Simulation summary

reduced-density amorphous InGaZnO4 (ρ = 4.75 g cm⁻³), O atom (bonded to 2 In and 2 Zn; 3.89 Å from the defect) at interstitial H (charge -1; as a hydroxyl; nearest metals Zn at 2.5 Å, In at 2.6 Å, Zn at 2.6 Å, In at 3.0 Å and Zn at 3.0 Å) / HSE06 on r²SCAN geometries (remark: such values missed their lab check; a learned potential made the glass; it may ionize in a larger cell; metals trap two of the electrons, and in HSE06 such forms are almost never as stable as charge +1) / quadrupole coupling C_Q of ¹⁷O: -2.26 MHz